A Zn atom (neighbours O at 1.94, 1.95 and 2.05 Å; H at 1.76 Å; nearest metal Zn at 2.62 Å; 1.76 Å from the defect) at an O vacancy holding two H (charge +2; as one H on metal and a hydroxyl; the missing O was bonded to 1 Ga and 3 Zn; nearest metals Zn at 1.8 Å, Zn at 1.9 Å, Ga at 2.2 Å, Zn at 2.9 Å and Ga at 3.3 Å) in amorphous 1:3:2 indium-gallium-zinc oxide was studied in r2SCAN ΔSCF (remark: not checked against measurements; a learned potential made the glass; without the cell's charged background, about 0.2 eV higher per unit of positive charge), where its core-level Zn 2p binding-energy shift (relative to its element's mean in the defect-free film) equals 0.32 eV.

Within HSE06 ΔSCF on r2SCAN geometries, a Zn atom (with a share of the trapped electrons; neighbours O at 1.93, 2.06 and 2.09 Å; nearest metal Ga at 2.47 Å; 1.67 Å from the defect) at an O vacancy holding one H (charge -1; as H on metal; the missing O was bonded to 1 Ga and 3 Zn; nearest metals Zn at 1.7 Å, Ga at 1.8 Å, Zn at 2.1 Å, Zn at 2.1 Å and Ga at 3.4 Å) in amorphous In-Ga-Zn oxide (In:Ga:Zn = 1:3:6) (remark: not checked against measurements; a learned potential made the glass; it may ionize in a larger cell; metals trap two of the electrons, and in HSE06 such forms are almost never as stable as charge +1; without the cell's charged background, about 0.2 eV higher per unit of positive charge) is found to have a core-level Zn 2p binding-energy shift (relative to its element's mean in the defect-free film) of -0.29 eV.

Within r2SCAN ΔSCF, a Zn atom (neighbours O at 1.86, 1.93 and 1.96 Å; nearest metal In at 2.98 Å; 3.28 Å from the defect) at interstitial H (charge +1; as a hydroxyl; nearest metals Ga at 2.4 Å, Zn at 2.6 Å, In at 2.7 Å, Ga at 3.2 Å and Zn at 3.3 Å) in reduced-density amorphous InGaZnO$_4$ (ρ = 4.75 g cm⁻³) (remark: not checked against measurements; a learned potential made the glass; includes a lasting rearrangement of the glass; without the cell's charged background, about 0.2 eV higher per unit of positive charge) is found to have a core-level Zn 2p binding-energy shift (relative to its element's mean in the defect-free film) of 0.56 eV.

Within LAK ΔSCF on r2SCAN geometries, a Zn atom (neighbours O at 1.89, 1.93, 1.99 and 2.07 Å; nearest metal Zn at 2.82 Å; 2.58 Å from the defect) at interstitial H (charge +1; as a hydroxyl; nearest metals Zn at 2.3 Å, Zn at 2.3 Å, Zn at 2.6 Å, Zn at 2.9 Å and In at 3.0 Å) in amorphous indium-zinc oxide (1:1 In:Zn) (remark: not checked against measurements; a learned potential made the glass; without the cell's charged background, about 0.2 eV higher per unit of positive charge) is found to have a core-level Zn 2p binding-energy shift (relative to its element's mean in the defect-free film) of 0.21 eV.